Calculated properties

## NbTeBr3 in P2/c
HSE06 results
calculated bandgap: 1.55 eV

## CsB3O5 in P2_12_12_1
r2SCAN+rVV10 results
calculated bandgap: 6.10 eV
experiment: optical gap 7.42 eV (absorption edge)

## AgMn3C in Pm-3m
r2SCAN results
calculated bandgap: 0.00 eV

## NaBrF4 in I4/mcm
HSE06 results
calculated bandgap: 4.85 eV

## FeRbO2 in I-42d
HSE06 results
calculated bandgap: 4.65 eV

## TlCs4Br5 in R-3m
HSE06 results
calculated bandgap: 5.05 eV

## Pb3PdO4 in I4mm
HSE06+D3 results
calculated bandgap: 1.94 eV

## AlHg2CsF6 in Pmmm
r2SCAN results
calculated bandgap: 1.76 eV

## U5O13 in Pmmm
r2SCAN+U results
calculated bandgap: 1.56 eV

## NiKF4 in Pbam
r2SCAN+rVV10 results
calculated bandgap: 0.49 eV

## MoTiBr2Cl4 in C2
r2SCAN+U+rVV10 results
calculated bandgap: 1.85 eV

## BiAuSe2 in R-3m
r2SCAN+rVV10 results
calculated bandgap: 0.89 eV

## Ba2Mn4SbP3 in P4mm
r2SCAN+rVV10 results
calculated bandgap: 0.19 eV

## Rb7Br9 in P2/m, start: HSE06
GW (G0W0 from HSE06) results
calculated bandgap: 4.79 eV

## SrLi2Te2 in P-3m1
DD-r2SCANH with spin-orbit coupling results
calculated bandgap: 3.54 eV

## ordered Ba0.5Sr0.5O in I4_1/amd
HSEsol results
calculated bandgap: 3.60 eV